r2SCAN+rVV10 run on organosilicate glass (SiCOH) with two methyl groups to three Si (modelled as Si27C18O45H54), reaction Si-O + NH3 → Si-NH2 + H-O of one molecule with one Si-O bond, at one 1.61 Å bond picked as typical, with the attacked Si bonded to 4 O, and the leaving O to 2 Si at an angle of 145° to the bond, in the product (remark: the glass is a bond-switching model) finished: Bader charge on Si at the site of attack = 3.24 e, partial charge (Bader) on the leaving O = -1.49 e, Bader effective charge of the N atom originating from the molecule = -1.63 e, Bader effective charge of the H atom that undergoes transfer = 0.65 e